Simulation summary

compound, symmetry, system, functional, remark, ΔE_sub [eV]
BaMgSiS4, P21/m, "Rb substituting for Ba, 1 in 4", AM05, doubtful, 2.68
MoO3, Pnna, "N substituting for O (N_O) (next to 2 Mo), site fraction 1/24", HSE06, -, 4.86
SrCuCrAs2, I-4m2, "Zr substituting for Sr (Zr_Sr), site fraction 1/5", r²SCAN+rVV10, doubtful: it includes the strain energy of another functional's geometry, 2.35
TiRhZn, P-3m1, "Hf substituting for Ti, 1 in 12", HSE06, -, 0.06
Cd4Se3Te, Pc, "S substituting for Se (site 1 of 3), 1 in 12", r2SCAN, -, -0.06
TaRuCoAl, F-43m, "Si substituting for Al (Si_Al), site fraction 1/8", vdW-DF2, doubtful: it includes the strain energy of another functional's geometry, 1.27
Sc2Zr3Zn2, R3m, "Mg substituting for Zn (Mg_Zn) (next to 4 Sc, 3 Zn and 4 Zr), site fraction 1/8", r2SCAN, -, 0.76
BNbO4, F-43m, "F substituting for O (F_O), site fraction 1/16", HSE06, doubtful: it includes the strain energy of another functional's geometry, 1.90
MgYSc4Se8, R3m, "Cl substituting for Se (Cl_Se) (next to 1 Mg and 3 Sc), site fraction 1/16", r2SCAN, -, 0.38
VWGeSi3, Amm2, "Hf substituting for W (Hf_W), site fraction 1/6", PET-OMat-S (machine-learned potential), -, 0.27
Sc3AsS2, P-3m1, "Si substituting for As (Si_As), site fraction 1/4", PET-OMat-S (machine-learned potential), -, 1.31
Co5Al6, C2/m, "Cd substituting for Al (Cd_Al) (12-fold site), site fraction 1/18", SevenNet-0 (machine-learned potential), -, 1.96